| crystal | space group | functional | ΔE_f [eV per atom] | experimental value |
|---|---|---|---|---|
| Y2CoRh | P4/mmm | DFT-r2SCAN | -0.5 | - |
| Ca3Ag2In | Cmmm | DFT-r2SCAN | -0.4 | - |
| CsPO2S | P-1 | r2SCAN+rVV10 | -1.9 | - |
| LaCu3Ga2 | Cmmm | DFT-r2SCAN | -0.4 | - |
| K3BiNi2O6 | C2/m | r2SCAN+U | -1.4 | - |
| CrMn2AsN | I-42m | DFT-r2SCAN | -0.5 | - |
| Fe5ZnAl6 | Cmmm | DFT-r2SCAN | -0.2 | - |
| K2AgZnCl5 | Cmc21 | r2SCAN+rVV10 | -1.6 | - |
| Rb2NaCdF6 | Fm-3m | DFT-r2SCAN | -2.6 | - |
| La3As5O12 | I-43m | DFT-r2SCAN | -2.3 | - |
| BaPd4Ga8 | I4/mmm | DFT-r2SCAN | -0.5 | - |
| RaSrCrAmO6 | C2/c | r2SCAN+U | -2.8 | - |
| Y2Ni2Ga | Immm | DFT-r2SCAN | -0.6 | - |
| LiUBr6 | C2 | r2SCAN+rVV10 | -1.5 | - |
| Mg2NbPd3 | P4/mmm | DFT-r2SCAN | -0.6 | - |
| Li4PbCu3F12 | Im-3 | r2SCAN+U | -2.5 | - |
| Sc2HfAl9 | P4/mmm | DFT-r2SCAN | -0.5 | - |
| C6H6CuN2O4 | C2/c | r2SCAN+rVV10 | -0.4 | - |
| SrMg6Zn3 | P21/m | DFT-r2SCAN | -0.1 | - |
| CrRuZn | I4mm | DFT-r2SCAN | 0.0 | - |
| CoAl2Br8 | C2/m | r2SCAN+U+rVV10 | -1.1 | - |
| TiNiPtGa | F-43m | DFT-r2SCAN | -0.7 | - |
| K4Ce3ZrS8 | R-3m | r2SCAN+rVV10 | -2.0 | - |
| Hf3Ni2Pd2As4 | Pm | DFT-r2SCAN | -0.8 | - |
| Cs3Ag2ZnF9 | P4/mmm | DFT-r2SCAN | -2.3 | - |
| Cs3Be2PaO6 | P-3m1 | DFT-r2SCAN | -2.7 | - |
| NaIn2CrCl6 | P21/c | r2SCAN+U+rVV10 | -1.4 | - |
| CaFe2O4 | Cmcm | r2SCAN+U | -2.2 | CaFe2O4 (Pnma): formation enthalpy -1476.5 kJ/mol, or -2.1862 eV/atom (298 K) |
| YMg4Zn2 | P42/mnm | DFT-r2SCAN | -0.1 | - |
| Cs3Rb2KH6 | C2/m | r2SCAN+rVV10 | -0.3 | - |
| RbEuBr3 | I4/mcm | r2SCAN+rVV10 | -2.2 | - |
| VNi2Pt | I4/mmm | DFT-r2SCAN | -0.3 | - |